rev-vdW-DF2 predicts that the band of the bend of OH bonded to Si (mixed with the bend of OH bonded to Ge; the higher in wavenumber of 2 such; one mode per cell) at the reacting site before the step Ge-O-H* + HfCl4 → Ge-O-HfCl3* + HCl (earlier: GeCl4 binds at O-H and loses Cl as HCl, then H2O replaces the grafted group's Cl with OH, releasing HCl (three times)) on α-cristobalite SiO2(101) slab bearing 4.9 single silanols (≡Si-OH) per square nanometer of surface (1.6 nm² cell) (remark: such values missed their lab check in r2SCAN+rVV10) has a harmonic wavenumber of 1040 cm-1.